Calculated properties

Calculations on C18Br6 (Fdd2, #43) with evGW@r²SCAN yield a calculated energy band gap of 3.11 eV.